Computed values

Formula	Space group	Method	E_f [eV per atom]
MgNbOsAl	F-43m	vdW-DF	-0.3